rev-vdW-DF2 predicts that GaB$_5$N$_3$P$_3$ (#187) (at a pressure of 0.5 GPa) has an electron band mass of 0.34 mₑ.

GGA-PBE gives Sc2Al3BN6 (P3m1) (on the lattice of Ga2Al3BN6) an electron band mass of 0.66 mₑ.

GGA-PBEsol predicts that Mg$_5$ZnO$_6$ (#12) has an electron band mass of 0.33 mₑ.

GGA-PBEsol gives Cd$_2$AgBiO$_4$ (#26) an electron band mass of 0.69 mₑ.

GGA-PBE predicts that CdMgTe$_2$ (#115) has an electron band mass of 0.12 mₑ.

GGA-PBEsol gives Al$_3$P$_2$As (#156) an electron band mass of 0.35 mₑ.

GLLB-SC gives Ga2AlAs3 (Imm2) (+4.5% biaxial strain in the (001) plane) an electron band mass of 0.06 mₑ.

r²SCAN gives Li$_2$GeMoO$_6$ (#148) (at a pressure of 4 GPa) (remark: doubtful) an electron band mass of 1.61 mₑ.

GGA-PBE gives GaAlO3 (Pmn21) (-1% biaxial strain in the (001) plane) an electron band mass of 0.38 mₑ.

GGA-PBEsol gives HgZn$_3$Te$_4$ (#156) an electron band mass of 0.05 mₑ.

GGA-PBE predicts that SrCaZr$_2$O$_6$ (#44) has an electron band mass of 0.74 mₑ.

r²SCAN gives Ca$_2$HfZrO$_6$ (#123) (fixed Sr$_2$HfZrO$_6$ cell) an electron band mass of 0.54 mₑ.

RPBE predicts that In$_3$GaO$_6$ (#146) (ε$_{biax}$ = -1.5% in the (0001) plane) has an electron band mass of 0.18 mₑ.

GGA-PBEsol gives cubic perovskite calcium hafnate (#221) an electron band mass of 0.47 mₑ.

rev-vdW-DF2 predicts that PbSnI$_6$ (#146) (-1.6% uniaxial deformation along [11$\bar{2}$0]) (remark: doubtful) has an electron band mass of 0.83 mₑ.

optB88-vdW predicts that β-quartz GeO2 (P6222) (at 8 GPa) has an electron band mass of 0.41 mₑ.